Calculations on substitutional Ge on the Si site at the C core of the basal 90° Shockley partial dislocation in hexagonal carborundum [P6₃mc, #186] (4H polytype, Burgers vector 1/3⟨1-100⟩, line along ⟨11-20⟩, glide plane (0001), core structure: glide set, with the double-period reconstruction, one defect per 12.3 Å of line) with HSE06 on r2SCAN geometries (remark: not checked against measurements) yield a most stable charge state (at the core, Fermi level at mid-gap) of 0.00 e and a most stable charge state (in the bulk, Fermi level at mid-gap) of 0.00 e.